Computed values

orthorhombic BaAl4O7 in #62, O self-interstitial by r2SCAN with HSE06 band edges (remark: further charges may be stable) => transition level above valence band (+1/0) 1.20 eV, transition level below conduction band (+1/0) 4.83 eV, transition level above valence band (0/-1) 2.60 eV, transition level below conduction band (0/-1) 3.43 eV, transition level above valence band (-1/-2) 2.73 eV, transition level below conduction band (-1/-2) 3.30 eV
h-BN in P63/mmc, Co on B's site by DD-RSH-CAM => transition level above valence band (-1/-2) 6.60 eV, transition level below conduction band (-1/-2) 0.13 eV
monoclinic hafnium pyroarsenate (HfAs2O7) in #14, Si incorporated on the As sublattice, at (0.28, 0.69, 0.57) on a 4e lattice site by r2SCAN with HSE06 band edges (remark: further charges may be stable) => transition level above valence band (0/-1) 2.01 eV, transition level below conduction band (0/-1) 4.24 eV
orthorhombic Ba3ThSe5S2 in #44, O incorporated on the S sublattice by r2SCAN+rVV10 with HSE06 band edges (remark: further charges may be stable) => transition level above valence band (+1/0) 0.16 eV, transition level below conduction band (+1/0) 2.32 eV
1:2 ordered perovskite barium magnesium tantalate, Ti incorporated on the Ta sublattice by HSE06 => transition level above valence band (+1/-1) 0.92 eV, transition level below conduction band (+1/-1) 3.94 eV
InGeTe3 in P-31m, interstitial H by DD-RSH-CAM => transition level above valence band (+1/-1) 0.95 eV, transition level below conduction band (+1/-1) 0.17 eV
Cu2HfTe2Se in C2/m, Se vacancy by DD-RSH-CAM => transition level above valence band (+2/+1) 0.10 eV, transition level below conduction band (+2/+1) 0.89 eV, transition level above valence band (+1/0) 0.26 eV, transition level below conduction band (+1/0) 0.74 eV
triclinic Bi3TaO7 in #2, Ta-on-Bi antisite, Wyckoff position 2i (0.49, 0.01, 0.76) by HSE06 (remark: further charges may be stable) => transition level above valence band (+2/0) 3.20 eV, transition level below conduction band (+2/0) 0.53 eV
2H-tungsten diselenide, Ge incorporated on the Se sublattice by r2SCAN+rVV10 with HSE06 band edges => transition level above valence band (0/-1) 0.47 eV, transition level below conduction band (0/-1) 1.03 eV, transition level above valence band (-1/-2) 1.09 eV, transition level below conduction band (-1/-2) 0.41 eV
cubic ordered Cd0.75Zn0.25Se in #215, Li incorporated on the Zn sublattice by r2SCAN+rVV10 with HSE06 band edges => transition level above valence band (0/-1) 0.11 eV, transition level below conduction band (0/-1) 1.59 eV
alpha-aluminum oxide in #167, pair made of Zn incorporated on the Al sublattice and Zn incorporated on the Al sublattice by HSE06 => transition level above valence band (-1/-2) 1.72 eV, transition level below conduction band (-1/-2) 6.38 eV
hexagonal Tb3WO6(BO3) in #173, Zr incorporated on the Tb sublattice by r2SCAN with HSE06 band edges (remark: further charges may be stable; 4f levels left out) => transition level above valence band (+1/0) 3.95 eV, transition level below conduction band (+1/0) 0.91 eV